Calculated properties

crystal, symmetry, system, theory, electron effective mass [m_0]
SrPb5Te6, "C2/m, No. 12", ε_biax = +1.5% in the (001) plane, HSE, 0.19